Computed values

Crystal & Symmetry & System & Functional & Formation energy per atom [eV atom⁻¹] & experimental value \\
\hline
PdSe₂Br₆ & P1̄, no. 2 & - & HSEsol & -0.28 & - \\
Li2Mn3V2F12 & P312 & - & DFT (PBE) & -2.45 & - \\
Lu₂CuSi₃ & Fmmm, no. 69 & - & DFT (PBE) & -0.65 & - \\
monoclinic HfO2 & P21/c & no spin & r2SCAN+U & -3.90 & HfO2 (monoclinic, P21/c): formation enthalpy -1144.7 kJ/mol (298 K) \\
Li₃Sc₃Ni₂Sn₃ & I4̄m2, no. 119 & - & DFT (r2SCAN) & -0.54 & - \\
K₂FeSiO₄ & I4̄, no. 82 & - & r2SCAN+rVV10 & -2.23 & - \\
CrAsO₄ (chromium arsenate) & P2₁/c, no. 14 & - & PBE+U & -1.86 & CrAsO4 (phase not stated): formation enthalpy -1062.1 kJ/mol (298.15 K) \\
Eu3CuBe2Ge3 & P-6m2 & - & DFT (r2SCAN) & -0.54 & - \\